Simulation summary

Y4MnS7 (Cm), anion: S by r2SCAN meta-GGA => ΔE_hydrolysis (to H2S) -0.61 eV per H₂O
K3Cu8Te2S4 (C2/m), anion: S by r2SCAN+rVV10 => ΔE_hydrolysis (to H2S) 0.38 eV per H₂O